Simulation summary

crystal & case & functional & remark & energy of the molecule beside the bond before it reacts (relative to the free gas and the empty glass) [eV] \\
\hline
a-SiN:H ([H] = 20 at.%, cell composition Si$_{44}$N$_{62}$H$_{26}$) & reaction Si-H + H2S → Si-SH + H2 of one molecule with one Si-H bond, for one typical Si–H bond of length 1.48 Å, with Si bound to 1 H and 3 N and the departing H bound to 1 Si & r²SCAN on r²SCAN+rVV10 geometries & not checked against measurements; the glass is a bond-switching model & 1.03 \\
borosilicate glass (Si$_{30}$B$_8$O$_{72}$ model, Si:B = 15:4) & reaction B-O + NH3 → B-NH2 + H-O of one molecule with one B-O bond, for one 1.37 Å B–O bond chosen for a low-energy transition state, attacked B bonded to 3 O, leaving O bonded to 1 B and 1 Si with a bond angle of 124° & rev-vdW-DF2 on r²SCAN+rVV10 geometries & not checked against measurements; the glass is a bond-switching model & -0.97 \\